- W2SnCaO8 in C2, (001) facet: r2SCAN+U γ_surf 0.55 J/m2
- Pd5GeSb in P4/mmm, (112) facet: r2SCAN+rVV10 γ_surf 1.47 J/m2
- ZnCo7B4 in Cmmm, (001) facet: r2SCAN meta-GGA γ_surf 2.04 J/m2
- GaTi4N2 in Cmcm, (130) facet: r2SCAN meta-GGA γ_surf 1.82 J/m2
- MgY2CS2 in P-3m1, (01-12) facet: r2SCAN meta-GGA γ_surf 0.76 J/m2
- AlTiOs2 in P4/mmm, (001) facet: r2SCAN meta-GGA γ_surf 3.14 J/m2
- GaZn2LiO4 in I-42m, (102) facet: r2SCAN meta-GGA γ_surf 1.35 J/m2
- Te2Se in P21212, (001) facet: r2SCAN meta-GGA γ_surf 0.06 J/m2
- Ti2AgGdO6 in Pmc21, (210) facet: r2SCAN meta-GGA γ_surf 1.16 J/m2
- TiHfZn2N4 in Pc, (010) facet: r2SCAN meta-GGA γ_surf 1.46 J/m2
- UBiBaKO7 in Imma, (100) facet: r2SCAN meta-GGA (remark: may be polar) γ_surf 0.88 J/m2
- TiVO3 in R-3, (0001) surface: r2SCAN+U γ_surf 1.45 J/m2
- orthorhombic yttrium orthoferrite, (001) facet: r2SCAN+U γ_surf 1.48 J/m2
- BP3O6N2 in P1, (010) facet: r2SCAN meta-GGA (remark: may be polar) γ_surf 1.17 J/m2
- FeCo2Si6 in Cmcm, (150) surface, no spin: r2SCAN meta-GGA γ_surf 1.67 J/m2
- GaInAu2Te4 in Pccm, (110) facet: r2SCAN meta-GGA γ_surf 0.30 J/m2
- Sn4CaTe5 in Imm2, (121) facet: r2SCAN+rVV10 γ_surf 0.38 J/m2
- Os2ReZr6 in Cmcm, (331) facet: r2SCAN meta-GGA γ_surf 2.08 J/m2
- Cd3MgSi4As8 in P1, (010) facet: r2SCAN meta-GGA γ_surf 0.54 J/m2
- Pt8Te in I4/mmm, (101) facet: r2SCAN+rVV10 γ_surf 1.45 J/m2
- Sb2Se2S in Pnma, (101) facet: r2SCAN+rVV10 γ_surf 0.25 J/m2
- strontium gallate in P21/m, (101) facet: r2SCAN meta-GGA γ_surf 0.92 J/m2
- Fe2BiGdO6 in Pmn21, (110) facet: r2SCAN meta-GGA γ_surf 0.90 J/m2
- Ca8GeSb in P4mm, (102) surface: r2SCAN+rVV10 γ_surf 0.59 J/m2